Calculated properties

1. Ni2CuGa in P4/mmm: WC density of states within about 0.2 eV of the Fermi level 0.292 states/eV per atom